First-principles data

formula & symmetry & system & theory & remark & result \\
\hline
ScAsSe2Te & - & isolated sheet & HSE & doubtful & conduction band minimum below the vacuum level 4.91 eV \\
Ti4Pt3NiSi8 (titanium platinum nickel silicide) & Pm & -1% axial strain in the [001] direction & GGA-PBE & - & V/N 15.3 Å^3/atom \\
CdGa2SnO6 (cadmium gallium tin oxide) & P-3m1 & -2% (0001) biaxial strain & PBE+D3(BJ) & - & relative change in the (0001) interplanar spacing 4.048 % \\
Sc-Zr-Al compound ScZr3Al12 & P4mm & - & MACE-MPA-0 (machine-learned potential) & - & elastic stiffness coefficient c44 76.34 GPa \\
ordered Mg0.5Cd0.5S0.5Te0.5 & R3m & -1% (11-20) biaxial strain & GGA-PBE & - & lattice parameter along the a axis 4.326 angstrom; lattice constant c 21.35 angstrom; density 4.228 g cm⁻³; mean distance to the closest neighbouring atom 2.614 angstrom; smallest first-neighbour distance of tellurium 2.777 angstrom; maximum first-shell bond length around tellurium 2.807 angstrom \\
Zn4CI4 & I4/mmm & - & GGA-PBEsol & - & density of states N(E) averaged over approximately EF ± 0.2 eV 0.300 states/eV per atom \\
Ba3CdP2O & P4/mmm & - & GGA-PBE & - & V/N 32.8 Å^3/atom \\
SnGe2S3 & C2/m & - & GGA-PBEsol & doubtful: it includes the strain energy of another functional's geometry & ΔHf -0.32 eV/atom \\